- CaLaMg (space group P4/nmm): DFT (r2SCAN) plasma frequency 3.06 eV, rms Fermi velocity 3.93 ×10⁵ m/s, resistivity times mean free path 22.2 ×10⁻¹⁶ Ω m², lowest plasma frequency 3.04 eV, highest plasma frequency 3.08 eV, resistivity times mean free path along best axis 22.1 ×10⁻¹⁶ Ω m²
- FeO6OsPa (space group C2/c): r²SCAN+U energy above hull 156 meV/atom, density 8.49 g/cm³, formation energy with spin-orbit coupling -2.253 eV/atom